Calculated properties

Compound	Case	Method	Remark	Smallest pseudocubic lattice constant [Å]	b<sub>pc</sub> (a<sub>pc</sub> ≤ b<sub>pc</sub> ≤ c<sub>pc</sub>) [Å]	Longest pseudocubic lattice parameter [Å]
antipolar Pbca phase of Hf<sub>0.5</sub>Zr<sub>0.5</sub>O<sub>2</sub> with 3.12% of the cations replaced by Gd, another 3.12% by Ga and 1.56% of the O atoms removed for charge compensation	stress-free, one quasi-random Hf15Zr15GdGaO63 cell	LDA	not checked against measurements	4.977	5.030	5.190
vacancy-compensated Zn-doped Hf<sub>0.5</sub>Zr<sub>0.5</sub>O<sub>2</sub> (monoclinic, P21/c) with 3.12% Zn on cation sites and 1.56% vacancies on O sites	clamped to the polar phase's (001) plane at -2% biaxial strain, in its own lowest orientation, one quasi-random Zr16Hf15ZnO63 cell	PBEsol	not checked against measurements	4.932	5.131	5.366
t-HfO<sub>2</sub>:Mg (P42/nmc) with 3.12% Mg on the cation sublattice and 1.56% charge-compensating V_O on the O sublattice	clamped to the polar phase's (111) plane at +3% biaxial strain, in its own lowest orientation, one quasi-random Hf31MgO63 cell	PBEsol	not checked against measurements; the tetragonal cell is distorted, and is tetragonal only on average	5.086	5.098	5.233
vacancy-compensated Al-doped HfO<sub>2</sub> (monoclinic, P21/c) with 6.25% Al on cation sites and 1.56% vacancies on O sites	stress-free, one quasi-random Hf30Al2O63 cell	PBEsol	not checked against measurements	5.094	5.138	5.271
t-ZrO<sub>2</sub>:Ba (P42/nmc) with 3.12% Ba on the cation sublattice and 1.56% charge-compensating V_O on the O sublattice	clamped to the polar phase's (111) plane at -3% biaxial strain, in its own lowest orientation, one quasi-random Zr31BaO63 cell	LDA	not checked against measurements; the tetragonal cell is distorted, and is tetragonal only on average	5.075	5.083	5.200
vacancy-compensated Ni-doped HfO<sub>2</sub> (monoclinic, P21/c) with 6.25% Ni on cation sites and 3.12% vacancies on O sites	stress-free, one quasi-random Hf30Ni2O62 cell	LDA	not checked against measurements	5.053	5.114	5.222
vacancy-compensated Ca-doped Hf<sub>0.5</sub>Zr<sub>0.5</sub>O<sub>2</sub> (monoclinic, P21/c) with 3.12% Ca on cation sites and 1.56% vacancies on O sites	clamped to the polar phase's (111) plane at -1% biaxial strain, in its own lowest orientation, one quasi-random Zr16Hf15CaO63 cell	r²SCAN	not checked against measurements; the monoclinic phase is strongly distorted	5.076	5.180	5.395
m-phase Hf<sub>0.5</sub>Zr<sub>0.5</sub>O<sub>2</sub> (P21/c), Sc dopant at 6.25% of cation sites, O vacancies at 1.56% (charge-compensating) and 1.56% (uncompensated) of O sites	stress-free, one quasi-random Hf15Zr15Sc2O62 cell	HSE06	not checked against measurements	5.142	5.174	5.308